1. SnPtS₄ (space group Imma), (110) surface plane, 7.6 Å thick film: DFT (LDA) (remark: doubtful: it includes the strain energy of another functional's geometry) surface formation energy 0.69 J/m2
2. GeIn2Te4, neutral Ge vacancy in a sheet, 28-atom cell, from the pure elements: PET-OMAD-S (machine-learned potential) ΔEf 0.99 eV
3. rhombohedral dibismuth tritelluride (space group R3̄m): LDA (VWN) conduction-band effective mass 0.09 m0 [observed: electron mass 0.58 m_e (tetradymite, density-of-states)]
4. NbOBrI (space group C2), sheet, 2 layers: DFT-HSE06 electron affinity (EA) 4.22 eV
5. Al8Se5S3 (space group P3m1), Sn substituting for Al (site 5 of 8), 1 in 24: PBE+D3(BJ) theoretical largest Eg near the Fermi energy 0.855 eV, theoretical gap between the highest occupied and lowest unoccupied levels 0.000 eV
6. Td-tungsten(IV) telluride, iodine on the tellurium site (ITe) (site 3 of 4), substituted fraction x = 1/16: optB88-vdW (remark: doubtful: it includes the strain energy of another functional's geometry) energy of substitution 0.14 eV
7. GaAl₃B₂P₆ (space group Cm): DFT-PBE a 13.71 Å, lattice parameter b 3.612 Å, c 8.767 Å, theoretical density 2.836 g/cm3, average nearest-neighbour interatomic distance 2.151 Å, β angle of the conventional unit cell 105.0 degrees
8. HfTiSi2 (space group P21/m), (010) surface, 7.4 Å film: DFT-PBE density of states within about 0.2 eV of the Fermi energy 0.566 states/eV per atom
9. ZnGePAs (space group R3m), (112̄0) surface plane, 8.0 Å thick film: WC VBM depth below vacuum 4.86 eV
10. ordered InP₀.₅As₀.₅ (space group R3̄m), (112̄0) surface plane, 3.9 Å thick film: DFT-r2SCAN surface formation energy 0.48 J/m2
11. LiNiCdIn (space group F4̄3m), (110) surface plane, 4.5 Å thick film: DFT-PBE surface formation energy 0.78 J/m2
12. Hf2ZrTiN4 (space group C2/m), neutral Ti-on-Zr antisite, 32-atom cell: DFT-PBEsol (remark: doubtful: it relaxed to a cell whose proportions differ from the given one's by over 8%) density of states within about 0.4 eV of the Fermi energy 0.378 states/eV per atom
13. fcc elemental ruthenium, (111) surface plane, 15.4 Å thick film: EAM (force field) surface formation energy 2.67 J/m2
14. gold dioxide (space group I4₁/amd), (001) surface plane, 11.8 Å thick film: DFT-r2SCAN E_vac − EF 6.65 eV
15. barium dihydride (space group Pnma), (001) surface plane, 3.9 Å thick film: PBEsol+D3(BJ) (remark: doubtful: it includes the strain energy of another functional's geometry) surface formation energy 0.68 J/m2
16. ordered PbS₀.₅Se₀.₅ (space group P3m1), (112̄0) surface plane, 6.3 Å thick film: optB88-vdW VBM depth below vacuum 4.74 eV
17. HfZrGe2O8 (space group I-4): DFT-PBE a 4.912 Å, c 10.65 Å, theoretical density 7.021 g/cm3, average nearest-neighbour interatomic distance 1.862 Å, average bond length from Ge to its 4 closest atoms 1.805 Å
18. NaCl-type hafnium(IV) carbide, neutral carbon vacancy (VC), 32-atom supercell, Hf-rich conditions: DFT-PBE ΔEf -0.67 eV
19. HfSTe (space group P6̄m2), antimony on the sulfur site (SbS), substituted fraction x = 1/8: PBE+D3(BJ) a 3.707 Å, c 12.73 Å, average of the 3 shortest interatomic distances from the doping site 2.854 Å, relative change in mean atomic volume 3.176 %
20. InAlAsSb (space group R3m), with -1.2% equibiaxial strain parallel to (0001) in the ordered crystal's frame: DFT-r2SCAN theoretical largest Eg near the Fermi energy 0.343 eV, theoretical gap between the highest occupied and lowest unoccupied levels 0.343 eV
21. Ta₂TiGe₂Si₄ (space group C222), (001) surface plane, 6.7 Å thick film: DFT-PBE density of states within about 0.2 eV of the Fermi energy 0.917 states/eV per atom
22. TiGeSi (space group Fdd2), (010) surface plane, 8.6 Å thick film: DFT-PBEsol E_vac − EF 3.86 eV
23. Y₃Ag₂, thin (100)-oriented layer, t ≈ 8 Å, outermost Ag atoms replaced with Cu: DFT (LDA) E_vac − EF 3.49 eV
24. CoFe (space group R3̄m), (112̄0) surface plane, 8.7 Å thick film: DFT-PBEsol magnetization M 2.18 μB per atom
25. ordered Hf₀.₂Zr₀.₈ (space group P6̄m2), neutral hafnium vacancy (VHf), 40-atom supercell, Hf-rich conditions: SevenNet-l3i5 (machine-learned potential) ΔEf 1.27 eV
26. In₆PNAs₂Sb₂ (space group P1): MACE-MPA-0 (machine-learned potential) mean atomic volume 28.0 A^3/atom
27. lithium gallium disulfide (space group I4̄2d): DFT-PBE a 5.635 Å, c 10.45 Å, theoretical density 2.817 g/cm3, average nearest-neighbour interatomic distance 2.353 Å, shortest interatomic distance 2.322 Å [observed: LiGaS2 (Pna21): density 2.94 g/cm³ (calculated X-ray density)]
28. orthorhombic Ag₃Sn, (100) surface plane, 11.9 Å thick film: PBE+D3 (remark: doubtful: it includes the strain energy of another functional's geometry) surface formation energy 1.06 J/m2
29. nickel monoaluminide, thin (110)-oriented layer, t ≈ 8 Å, outermost Al atoms replaced with Ga: revPBE density of states within about 0.2 eV of the Fermi energy 0.526 states/eV per atom
30. Pt3NiAl4 (space group R3), Co substituting for Ni, 1 in 4: DFT-r2SCAN (remark: doubtful) density of states within about 0.4 eV of the Fermi energy 0.262 states/eV per atom
31. Al3InP2As2 (space group Fmm2): PBE+D3(BJ) theoretical band gap Eg 1.29 eV
32. Mn₂Fe₂Co (space group Cm), (010) surface plane, 4.8 Å thick film: DFT-PBEsol (remark: doubtful) average nearest-neighbour interatomic distance 2.354 Å, geometric slab thickness excluding atomic radii 3.682 Å, shortest interatomic distance 2.323 Å